DFT results

With HISS + one-dimensional multiphonon theory with HSE06 coupling, we obtain for interstitial N in β-Si3N4 [P63/m] (net spin 0 μB at charge +1 and 1 μB at charge 0) (remark: other routes probably dominate; such values missed their lab check badly, and real capture can be far faster) a direct multiphonon capture cross-section at 300 K (hole capture at charge 0) of 1.2e-17 cm².

Calculations on a C atom (in CO; bonded to O, and to Ru of the surface) of reacted COS (split into CO (on Ru) and S (on Al and Ru)) on pristine RuAl(110) (coverage 1.00 per nm²) with r2SCAN on r2SCAN+rVV10 geometries (remark: other products may be lower) yield a Bader charge of C (ground state) of 0.89 e, a Bader charge of C (with the core hole, counting its charge) of 0.21 e and an adsorbate's gain of Bader electrons with the core hole (which overstates the charge transfer) of 1.08.

Calculations on an O atom (neighbours Ga at 1.82 Å (which has 3 O), Ga at 1.83 Å (4 O), Zn at 1.96 Å (4 O); 3.1 Å from the defect) at an O vacancy (charge +1; the missing O was bonded to 2 Ga and 1 Zn; nearest metals Ga at 1.9 Å, Ga at 1.9 Å, Ga at 3.5 Å, Ga at 3.6 Å and Zn at 3.6 Å) in Ga-Zn-O in the amorphous phase (Ga:Zn at. ratio 1:1) with LAK on r2SCAN geometries (remark: a learned potential made the glass; the structure isn't a minimum in HSE06; this form is never the stable one in HSE06) yield a net s spin on the atom (in its PAW sphere) of 0.004 electrons and a net p spin on the atom (in its PAW sphere) of 0.055 electrons.

With DD-r2SCAN, we obtain for B on C's site in C [Fd-3m] (in its lowest form at each charge) an isotropic principal value of the elastic dipole (positive if it expands the crystal) (charge -1, Fermi level at the valence band top) of 5.3 eV.

Calculations on CH2CH* → C2H2* + H* on N/Ti-terminated TiN(100) with rev-vdW-DF2 (remark: not checked against measurements) yield a reaction energy (each species adsorbed separately) of 1.36 eV.

Calculations on the band of the antisymmetric C-H stretch of CH3 bonded to C (mixed with the antisymmetric C-H stretch of CH2 bonded to C and S; the lower in wavenumber of 2 such; one mode per cell) at the reacting site after the step EtSH → SEt* + H* (EtSH dissociates at a bond to H) on clean Cu(111) (0.9 nm² cell) with GGA-PBEsol (remark: such values missed their lab check in r2SCAN+rVV10; the product may have lower forms) yield a harmonic wavenumber of 2989 cm-1.

With RPBE, we obtain for L21 ScNi2In (remark: not checked against measurements) a ballistic conductance per area (across the (001) plane) of 0.722 ×10¹⁵ S/m², a ballistic conductance per area (across the (110) plane) of 0.794 ×10¹⁵ S/m², a ballistic conductance per area (across the (111) plane) of 0.847 ×10¹⁵ S/m² and a ballistic conductance per area (mean over all planes) of 0.790 ×10¹⁵ S/m².

With PBE0-D3(BJ)//ωB97X-D3(BJ), we obtain for the reaction C2F5Cl(g) + e⁻ → CF3CFCl⁻(g) + F(g) (parent molecule: chloropentafluoroethane) (remark: not checked against measurements) a thermochemical threshold energy at 0 K of 2.95 eV.